## C1 Zn1 Zr2 (space group R3̄m)
r2SCAN results
formation energy from the elements: -0.68 eV per atom

## Au3 Ti2 (space group P4/nmm)
BEEF-vdW results
formation energy from the elements: -0.36 eV per atom

## Nb6PtSn (space group Pm-3)
PBEsol results
formation energy from the elements: -0.29 eV per atom

## Rb2NaTa3O9 (space group P-3m1)
r2SCAN results
formation energy from the elements: -2.84 eV per atom

## Ga5 La1 Pd1 (space group P4/mmm)
PBEsol results
formation energy from the elements: -0.54 eV per atom

## KIrS2 (space group P3m1)
RPA@r²SCAN results
formation energy from the elements: -0.77 eV per atom

## Cu1 Hf1 Zn4 (space group P6/mmm)
LDA results
remark: doubtful: it includes the strain energy of another functional's geometry
formation energy from the elements: -0.14 eV per atom

## Mg3ZnZr4Rh4 (space group I4mm)
HSE06 results
formation energy from the elements: -0.65 eV per atom

## ordered Hf₀.₇₅Zr₀.₂₅Pd₂ (space group Immm)
PBEsol results
formation energy from the elements: -0.79 eV per atom

## Cu1 In1 Ni2 (space group I4/mmm)
LDA results
formation energy from the elements: -0.12 eV per atom

## PbGeSi2O8 (space group Immm)
LDA results
formation energy from the elements: -2.17 eV per atom

## Y4CNO2 (space group I4/mmm)
PBEsol results
formation energy from the elements: -2.17 eV per atom

## Ag2 S1 Te2 (space group C2/m)
PBEsol results
formation energy from the elements: 0.03 eV per atom

## Sc2AlGa (space group Fm-3m)
HSE06 results
formation energy from the elements: -0.55 eV per atom

## Cs2 Pt3 Se4 (space group Fmmm)
MACE-MPA-0 (machine-learned potential) results
formation energy from the elements: -0.74 eV per atom

## Zn3PbTe4 (space group P-43m)
SevenNet-l3i5+D3(BJ) (machine-learned potential) results
formation energy from the elements: -0.28 eV per atom